Computed values

According to PBE0-D3(BJ)//ωB97X-D3(BJ), electron-induced heterolytic cleavage of gas-phase YH into the Y cation and the H anion (remark: not checked against measurements; a ground state's spin is unsure) has a 0 K thermochemical limit for the reaction of 8.30 eV. At the RPBE + transition-state theory with a kT/h prefactor level, Si dangling bond with two Si and one O back bonds near the interface of Si(001) with a Hf0.5Zr0.5O2/SiO2 stack (0.5 Å into the Si from interface 4, the lower (001) face of Si against SiO2, total charge 0, reaction: Si• + H2 → Si-H + H) (remark: one path at one site in one model; the released atom ends up bonded, not free; the same calculation in HSE06 missed its lab check) shows a log₁₀ of the forward reaction rate (s⁻¹) including zero-point energy at 125 °C of 0.3, a log₁₀ of the forward reaction rate (s⁻¹) including zero-point energy at 400 °C of 5.7, a log10(k_rev/s⁻¹) with zero-point energy correction at 125 °C of -0.5 and a log10(k_rev/s⁻¹) with zero-point energy correction at 400 °C of 5.2. At the ωB97M-V//ωB97X-D3(BJ) level, gas-phase elimination of atomic fluorine from ZrF2(OH)⁺ yielding ZrF(OH)⁺ (remark: not checked against measurements) shows a fragmentation energy at 0 K of 6.24 eV. According to PBEsol on rescaled r²SCAN geometries, a pair of H atoms occupying interstitial sites in copper (Fm-3m) (supercell of 108 sites, d(H–H) = 4.38 Å, no host neighbors in common, CN(H–Cu) = 6 each) (remark: not checked against measurements) has a binding energy (positive for attraction) of 0.006 eV. At the dielectric-dependent range-separated hybrid r²SCAN level, free-standing phosphorene monolayer with C at one P site shows a stable charge state at midgap Fermi level of 0.00 e, a most positive thermodynamically stable charge of 1 e and a most negative thermodynamically stable charge of -1 e. At the HISS + transition-state theory with r²SCAN prefactors level, hydrogen interstitial in low-density a-InGaZnO4 with a density of 5.53 g cm⁻³ (structure 7, 168 atoms per cell) (remark: a learned potential made the glass; the activation energy is too high, to judge by measurements) shows a log10 of the defect diffusivity in cm²/s, charge +1, 100 °C of -19.3, a log10 of the defect diffusivity in cm²/s, charge +1, 200 °C of -15.5, a log10 of the defect diffusivity in cm²/s, charge +1, 300 °C of -13.0 and a log10 of the defect diffusivity in cm²/s, charge +1, 400 °C of -11.2. At the PBEsol on HSE06 geometries level, a defect pair of substitutional C and substitutional Au in diamond cubic elemental silicon (charge -1, spin 1, about C3v symmetry, nucleus: Si with 4 Si at 2.36 to 2.37 Å, 5.97 Å from the atom with the most spin, mean of 6 alike) (remark: the isotropic part lacks core polarization) shows a ²⁹Si isotropic hf coupling (Axx + Ayy + Azz)/3 of -15.7 MHz and an anisotropic ²⁹Si hyperfine constant b (A∥ = a + 2b) of -2.11 MHz. According to r²SCAN + SOC + Boltzmann transport with a constant relaxation time, LuAlSi (Cmcm) (geometry optimized at the r²SCAN level, axis convention a < c < b) (remark: the same calculation in r2SCAN missed its lab check on Hall coefficients for a constant mean free path; the mean Hall coefficient's sign depends on the scattering that is assumed; so anisotropic that a polycrystal's value can lie far from the mean) has an ordinary Hall coefficient for B ∥ a and ωcτ ≪ 1 at 295 K (RH < 0 for electrons) of -2.53 ×10⁻¹⁰ m³/C, an ordinary Hall coefficient R0 at 295 K in a weak field parallel to b (negative for electron-like carriers) of -3.30 ×10⁻¹⁰ m³/C, a normal Hall coefficient at 295 K in a weak magnetic field parallel to c (negative for n-type conduction) of 3.25 ×10⁻¹⁰ m³/C and a direction-averaged ordinary low-field Hall coefficient RH at 295 K (negative for electrons) of -0.862 ×10⁻¹⁰ m³/C. At the DFT (r2SCAN) level, a pair of O atoms occupying interstitial sites in elemental rhodium (Fm-3m) (supercell of 108 sites, d(O–O) = 2.23 Å, 2 host neighbors in common, CN(O–Rh) = 4 each) (remark: not checked against measurements; the interaction reaches far, so further shells and periodic images may matter) shows a binding energy (positive for attraction) of -0.255 eV. According to r²SCAN+rVV10, pseudomorphic Ir on Zr(0001) (1 monolayer) (remark: the slab's magnetism may be an artefact) has a work function of 4.35 eV, a d_min between first-ML atoms and substrate Zr of 2.56 Å, a magnitude of the Hirshfeld spin population N↑ − N↓ per atom in the top layer of 0.07 μ_B and a top-layer εd relative to EF of -1.65 eV. According to ωB97M-V//ωB97X-D3(BJ), the gas-phase silylation Al(C2H5)3 + Si2H6 → Al(C2H5)2(SiH3) + SiH3CH2CH3 has a quantum tunnelling correction factor at 100 °C from the Eckart model for the highest transition state of 1.1, a quantum tunnelling correction factor at 200 °C from the Eckart model for the highest transition state of 1, a quantum tunnelling correction factor at 300 °C from the Eckart model for the highest transition state of 1 and a quantum tunnelling correction factor at 400 °C from the Eckart model for the highest transition state of 1. At the optB86b-vdW level, antiparallel bilayer PtSe2 sliding from AbC AcB to AbC BaC stacking (P = 2 GPa along the layer normal, ABC notation starting at the bottom, uppercase for anion sites) (remark: not checked against measurements) shows an in-plane lattice constant held at the single-layer value of 3.710 Å, a change in the vacuum-to-vacuum electric potential difference, top minus bottom of -214.7 mV, a switchable P_2D (half the absolute change in vertical dipole per area) of 0.950 pC/m, a monolayer C11^2D of 72.1 N/m and a monolayer C12^2D of 20.2 N/m. According to ωB97M-V/C-PCM//B3LYP-D4, the aqueous cleavage of the Si-H bond of Si(OSiH3)3-H (a cluster model of silicon's native oxide) by water (helped by ethylenediamine) (3 additional explicit water molecules, 1 M etchant, associative mechanism) (remark: this method missed its lab check) has a Gibbs free energy of the reactant complex relative to the separated reactants at 25 °C of 33.1 kJ mol⁻¹, a free energy of TS1 (Si–O formation with H transfer) relative to the isolated reactants at 25 °C of 57.9 kJ mol⁻¹, a free energy ΔG of the reaction intermediate referenced to infinitely separated reactants (adduct, 25 °C) of 31.4 kJ mol⁻¹, a G_rel of TS2 (Si-H scission, 2 H transfers, T = 25 °C, isolated reactants as zero) of 66.0 kJ mol⁻¹ and a free energy of the product complex with respect to the isolated reactants at 25 °C of -75.3 kJ mol⁻¹. According to transition-state theory on rev-vdW-DF2//r²SCAN+rVV10, tetrakis(dimethylamido)zirconium adsorbed on a full inhibitor layer of bis(dimethylamino)dimethylsilane (bound by SiMe2(NMe2)2 + H* → SiC4H12N* + C2H7N; 2.1 per nm²) on OH-terminated amorphous SiO2 (4.1 OH nm⁻²) (1.45 nm² surface unit cell) (remark: not checked against measurements; one patch of a glass that a learned potential made; the slab has a lower form; with estimated vibrations) has a log10 of the molecular desorption rate constant in s⁻¹ at 150 °C of 12.7. According to transition-state theory on r²SCAN+rVV10 (no better than guessing on published processes), the initial uptake of tetrakis(dimethylamido)hafnium after the inhibitor aniline (100 Pa; a full layer wherever it stays) on bare W(110) versus amorphous Si3N4 with 4.3 F and 4.3 NH per nm² (precursor pressure at the surface 10 Pa) (remark: this method missed its lab check on sticking probabilities; first steps on ideal surfaces, not a film's selectivity; one patch of a glass that a learned potential made; the slab has a lower form; this approach missed its lab check on selectivity; uptake on W(110) is rough) has a log10 of the uptake rate on W(110) over that on fluorinated Si3N4 (150 °C) of -3.2, a log10 of the uptake rate on W(110) over that on fluorinated Si3N4 (250 °C) of -2.8 and a log10 of the uptake rate on W(110) over that on fluorinated Si3N4 (350 °C) of -2.4. According to r²SCAN+rVV10, the etch step CF3I(g) → CF3 (on 1 O and 1 Ti) + I (on 1 Ti) (CF3I breaking its C-I bond) on bare rutile TiO2(110) (1.15 nm² cell) (remark: sensitive to the slab's thickness) has an I-C separation at the saddle point (bond broken in the reaction) of 3.03 Å and a lower bound on the imaginary-mode wavenumber of the transition state of 239 cm⁻¹.